| crystal | system | theory | remark | Q$_{Bader}$ of Hf (ground state) [e] | final-state Bader charge of Hf, including the core-hole charge [e] | extra electrons in the adsorbate's Bader volumes with the core hole relative to the ground state (overestimate of charge transfer) |
|---|---|---|---|---|---|---|
| hydroxylated monoclinic HfO$_2$(-111) surface (2.3 terminal OH/nm², 2.3 bridging OH/nm²) | Hf atom (in HfI3; bonded to 3 I, and to 3 O of the surface) of the adsorbed product of the step O-H* + HfI4 → O-HfI3* + HI, 0.76 nm⁻² coverage | r²SCAN on r²SCAN+rVV10 geometries | the product may have lower forms | 2.37 | 2.31 | 0.46 |